Simulation summary

- KLi3 (Fm-3m): r2SCAN (remark: doubtful: the cell and its end members may not have kept one structure) mixing energy relative to K and Li in the Im-3m structure 175.0 meV atom⁻¹